First-principles data

RPBE ΔSCF on r2SCAN+rVV10 geometries predicts that a surface W atom (bonded to 14 W; 3.4 Å below the surface's top heavy atom; one of 16 alike) of W(110)-(2×1) with 0.5 ML of O in threefold hollow sites (remark: its lab check passed, but had no case like this) has a core-level W 4f7/2 binding energy (from the Fermi level, calibrated to one measured line) of 31.40 eV and a core-level W 4f7/2 binding-energy shift (relative to the substrate's own line) of 0.01 eV.

HSE06 ΔSCF on r2SCAN+rVV10 geometries gives a W atom (in F5W; bonded to 5 F, and to O of the surface) of reacted WF6 (split into F5W (on O) and F (on Si)) on dried amorphous SiO2, with strained, exposed Si and 1.4 free OH per nm² (coverage 0.69 per nm²) (remark: its lab check passed, but had no case like this; one small patch, and a learned potential made the glass; the surface is metastable, as it has a lower form; its calibration, in a metal, may not carry over; other products may be lower; less sure, as electrons probably drifted into a level that the hole pulls down; functionals disagree widely; less sure for a transition metal in a compound) a core-level W 4f7/2 binding energy (from the vacuum level of the adsorbate-free surface, calibrated to one measured line) of 44.81 eV.

PBEsol ΔSCF on r2SCAN geometries gives a W atom (bonded to 2 O at 2.18 to 2.22 Å and 10 W at 2.65 to 3.32 Å; in the electrode's outer plane) in a stack of W/a-HfO₂/W junction with (110)-oriented electrodes (remark: atoms' shifts narrowly missed their lab check; one small model of the interface; the stack has a lower, rebuilt form) a core-level W 4f7/2 binding energy (from the Fermi level, calibrated to one measured line) of 31.50 eV, a core-level W 4f binding-energy shift (relative to the mean line inside the electrode) of 0.36 eV, an initial-state part of the W 4f shift (relative to the mean line inside the electrode) of 0.50 eV and a final-state (screening) part of the W 4f shift (relative to the mean line inside the electrode) of -0.14 eV.

r2SCAN ΔSCF on r2SCAN+rVV10 geometries gives a W atom (bonded to 6 C) of intact adsorbed W(CO)6 on Mo(110), with half a layer of O in threefold hollows (2×1) (coverage 0.89 per nm²) (remark: its lab check passed, but had no case like this; its calibration, in a metal, may not carry over; at best metastable, as a reacted form is lower; less sure for a transition metal in a compound) a core-level W 4f7/2 binding energy (from the Fermi level, calibrated to one measured line) of 31.18 eV.

LAK ΔSCF on r2SCAN geometries gives a W atom (bonded to 1 O at 2.09 Å and 10 W at 2.73 to 3.23 Å; bonded to the added O; 3.1 Å into the electrode from the electrode's outer plane that the polarization points towards) at interstitial O (3.0 Å into the electrode from the electrode's outer plane that the polarization points towards) in a stack of orthorhombic Hf₀.₅Zr₀.₅O₂ capacitor with W(001) electrodes and 6.0 excess oxygen atoms per nm² (remark: atoms' shifts narrowly missed their lab check; one small model of the interface; the stack has a lower, rebuilt form) a core-level W 4f7/2 binding energy (from the Fermi level, calibrated to one measured line) of 31.39 eV and a core-level W 4f binding-energy shift (relative to the mean line inside the electrode without the defect) of 0.35 eV.